First-principles data

At the transition-state theory on ωB97M-V//r2SCAN+rVV10 level, dicarbonyl(cyclopentadienyl)(ethyl)ruthenium adsorbed on a full inhibitor layer of bis(dimethylamino)dimethylsilane (bound by SiMe2(NMe2)2 + H* → SiC4H12N* + C2H7N; 0.7 per nm²) on methyl-functionalized amorphous SiO2 (model of SiOCH) with 2.8 Si-CH3/nm² and 1.4 OH/nm² (10 Pa gas pressure, 1.45 nm² cell) (remark: not checked against measurements; one patch of a glass that a learned potential made; the slab may have a lower form; with estimated vibrations) shows a log10 of the equilibrium fractional coverage by the intact molecule, ignoring reactions (250 °C) of -7.7.